Computed values

We ran SCAN+rVV10 on Ba2ZrSnO6 (Fm-3m) and found that its average volume per atom is 14.3 Å^3/atom.
We ran PET-OMAD-S (machine-learned potential) on YCuSe2 (P3m1) and found that its average volume per atom is 22.2 Å^3/atom.
We ran r2SCAN+D3(BJ)-ATM on IrLiS2 (P-3m1) and found that its static dielectric constant ε_0 is 14.2.
We ran HISS on Ru2TaZr (P4/mmm) and found that its calculated bandgap is 0.00 eV.